Simulation summary

HSE06+D3 run on 1T-hafnium diselenide, +1.5% uniaxial strain along [0001] finished: mean ε_trans = -0.032 %
r2SCAN+rVV10 run on Mo2S2SeTe, nanosheet (remark: doubtful) finished: electron affinity = 4.4 eV
HSE06 run on Ni2Cu3 (space group Immm) finished: magnetic moment = 0.3 μ_B/atom
LDA run on MgV2O4 (space group R3m) (remark: not the ground state) finished: magnetic moment = 0.6 μ_B/atom
PET-OMat-S (machine-learned potential) run on CsKCa2P2 (space group P4mm) finished: G_VRH = 7.80 GPa, Hill Young's modulus E_H = 20.97 GPa, stiffness matrix element C11 = 45.01 GPa, stiffness matrix element C12 = 6.90 GPa, stiffness matrix element C13 = 15.58 GPa, stiffness matrix element C33 = 35.46 GPa
LDA run on HfSnS4 (space group P-3m1) finished: m_e* = 0.52 mₑ
HSE06 run on chalcopyrite silver aluminum selenide (space group I-42d), -1% biaxial strain in the (001) plane finished: calculated direct band gap = 2.341 eV, elastic strain energy = 0.895 meV atom⁻¹, direction-averaged in-plane stress σ_ip (positive for tension) = -0.566 GPa; vs experiment: unstrained AgAlSe2 (chalcopyrite, I-42d): band gap = 2.55 eV
PBEsol run on K2ZrTaS6 (space group Fm-3m) finished: DOS near E_F (about ±0.2 eV) = 0.375 states/eV per atom, G_VRH = 38.11 GPa, Hill Young's modulus E_H = 98.16 GPa, stiffness matrix element C11 = 175.0 GPa, stiffness matrix element C12 = 28.16 GPa, stiffness matrix element C44 = 23.77 GPa
LDA run on RuCuP (space group F-43m) finished: heat of formation = -0.3 eV atom⁻¹
TM run on KNaZn3O4 (space group Cm), +2.25% biaxial strain in the (001) plane finished: calculated band gap = 1.2 eV
r2SCAN run on Cu6In2BiSb (space group P-6m2) finished: length of lattice vector a = 4.429 angstrom, c-axis lattice parameter = 10.56 angstrom, mass density = 8.717 g/cm3, avg. NN distance r_NN = 2.554 angstrom
N12 run on Lu3CuSiSe7 (space group P63) finished: m_e* = 0.40 mₑ
MEAM (force field) run on VNi (space group P4/mmm) (remark: without LO-TO splitting) finished: maximum zone-center phonon frequency (no LO-TO splitting) = 410 1/cm
r2SCAN+rVV10 run on In2O3 (space group Cmc21), -3% biaxial strain in the (001) plane finished: m_e* = 0.29 mₑ; vs experiment: unstrained In2O3 (Ia-3): electron mass = 0.3 m_e (density-of-states)
SevenNet-0 (machine-learned potential) run on Cs2RuCl2Br4 (space group I4/mmm) (remark: doubtful: it relaxed to a cell whose proportions differ from the given one's by over 8%; without LO-TO splitting) finished: maximum zone-center phonon frequency (no LO-TO splitting) = 261 1/cm
HSE06 run on MoFeIr2 (space group P4/mmm), +1.2% uniaxial strain along [001] finished: mean atomic volume = 13 Å3/atom